DFT results

crystal  symmetry  case  measured  theory  result
NpGa₂  Fd-3m, #227  -  -  DFT-PBEsol  theoretical density 11.47 g/cc; avg. NN distance r_NN 2.835 Å; lattice parameter a 7.582 Å; average of the 6 shortest interatomic distances from the Ga site 2.681 Å
Cs₃K₃P₂  R-3m, #166  -  -  DFT (r2SCAN)  theoretical density 2.436 g/cc; avg. NN distance r_NN 3.379 Å; lattice parameter a 7.094 Å; cell parameter along the c axis 27.12 Å; average of the 4 shortest interatomic distances from the P site 3.237 Å
Cs2NaRuC6N6  Fm-3m  -  -  DFT-PBEsol  theoretical density 2.615 g/cc; avg. NN distance r_NN 1.653 Å; lattice parameter a 11.15 Å; average of the 6 shortest interatomic distances from the Na site 2.394 Å
RbAlS2  Ama2  -  -  hybrid DFT (HSE06)  theoretical density 2.262 g/cc; avg. NN distance r_NN 2.527 Å; lattice parameter a 5.809 Å; unit cell dimension b 12.43 Å; cell parameter along the c axis 7.182 Å; shortest distance between aluminum and a neighbouring atom 2.244 Å
Co₃Ni₂AgIn₂  R3m, #160  -  -  DFT (r2SCAN)  theoretical density 9.230 g/cc; avg. NN distance r_NN 2.546 Å; lattice parameter a 4.292 Å; cell parameter along the c axis 21.37 Å; average of the 8 shortest interatomic distances from the Co site 2.622 Å
TiAu5As  P4/mmm  -  -  DFT (r2SCAN)  theoretical density 14.12 g/cc; avg. NN distance r_NN 2.793 Å; lattice parameter a 4.121 Å; cell parameter along the c axis 7.672 Å; mean first-shell distance at the Au site 2.869 Å
IrPdNi₅  Imm2, #44  -  -  DFT-PBEsol  theoretical density 12.04 g/cc; avg. NN distance r_NN 2.436 Å; lattice parameter a 2.576 Å; unit cell dimension b 3.527 Å; cell parameter along the c axis 17.98 Å; average of the 12 shortest interatomic distances from the Ir site 2.611 Å
MoSi₂  P4/mmm, #123  -  MoSi2 (tetragonal MoSi2 type, I4/mmm): density 6.28 g/cm³  DFT-PBEsol  theoretical density 5.400 g/cc; avg. NN distance r_NN 2.418 Å; lattice parameter a 2.994 Å; cell parameter along the c axis 5.217 Å; average of the 8 shortest interatomic distances from the Mo site 2.557 Å
CaSn₂Se₃  P-3m1, #164  -  -  DFT (r2SCAN)  theoretical density 5.205 g/cc; avg. NN distance r_NN 2.999 Å; lattice parameter a 4.252 Å; cell parameter along the c axis 10.48 Å; average of the 6 shortest interatomic distances from the Se site 3.013 Å
Mg₂Ga  P-62c, #190  at 4 GPa  Mg2Ga (P-62c) at ambient pressure: density 3.25 g/cm³ (single crystal, X-ray density)  DFT-PBEsol  theoretical density 3.581 g/cc; volume change -7.024 %
Ir₂AgCuAl₂  P4mm, #99  -  -  DFT-PBEsol  theoretical density 12.13 g/cc; avg. NN distance r_NN 2.589 Å; lattice parameter a 2.968 Å; cell parameter along the c axis 18.95 Å; average of the 14 shortest interatomic distances from the Ag site 2.875 Å
Sr₂FeMoS₆  Fm-3m, #225  -  -  DFT-PBEsol  theoretical density 4.270 g/cc; avg. NN distance r_NN 2.503 Å; lattice parameter a 9.314 Å; average of the 2 shortest interatomic distances from the S site 2.328 Å